compound & case & method & remark & quadrupole coupling C_Q of ⁶⁷Zn [MHz] \\
\hline
amorphous In-Zn oxide (In:Zn = 1:5) & Zn atom (bonded to 3 O; to 4 O without the defect; 2.28 Å from the defect) at an O vacancy holding one H (charge +1; as H on metal; the missing O was bonded to 1 In and 3 Zn; nearest metals In at 2.0 Å, Zn at 2.1 Å, Zn at 2.3 Å, Zn at 3.1 Å and Zn at 3.2 Å) & HSE06 on r2SCAN geometries & such values missed their lab check; a learned potential made the glass & 43.6 \\
amorphous Ga-Zn-O with Ga:Zn = 1:5 & Zn atom (bonded to 5 O; 3.23 Å from the defect) at interstitial H (charge -1; as a hydroxyl; nearest metals Zn at 2.3 Å, Zn at 2.4 Å, Zn at 2.6 Å, Ga at 2.6 Å and Zn at 2.6 Å) & HSE06 on r2SCAN geometries & such values missed their lab check; a learned potential made the glass; metals trap two of the electrons, and in HSE06 such forms are almost never as stable as charge +1; includes a lasting rearrangement of the glass & -10.2 \\